First-principles data

Calculations on the reaction HfCpCl3 → Hf(C5H5)Cl2* + Cl* (HfCpCl3 = trichloro(cyclopentadienyl)hafnium) at a full inhibitor layer of bis(dimethylamino)dimethylsilane (bound by SiMe2(NMe2)2 → SiC6H17N2* + ½ H2; 1.9 per nm²) on bare Ru(0001) (1.57 nm² cell, gas at 10 Pa) with transition-state theory on r2SCAN+rVV10 (remark: not checked against measurements; from a constrained structure, not a true saddle; the inhibitors move aside, over an unknown barrier; the top may be a constrained point on the way into the layer; with estimated vibrations) yield a log10(ν / s⁻¹) of the reaction out of the adsorbed state at 250 °C of 12.4 and a common logarithm of the forward reaction rate coefficient (per second, from the adsorbed state) at 250 °C of 3.0.
With transition-state theory on r2SCAN+rVV10, we obtain for the reaction O-H* + WCl5 → O-WCl4* + HCl at a full inhibitor layer of (dimethylamino)trimethylsilane (bound by SiMe3(NMe2) + H* → SiC3H9* + C2H7N; 2.8 per nm²) on a-SiO2 (4.1 OH/nm²) (surface cell area 1.45 nm², p = 10 Pa) (remark: not checked against measurements; one patch of a glass that a learned potential made; the slab has a lower form; with estimated vibrations) a log10(ν / s⁻¹) of the reaction out of the adsorbed state at 400 °C of 12.6 and a common logarithm of the forward reaction rate coefficient (per second, from the adsorbed state) at 400 °C of -3.1.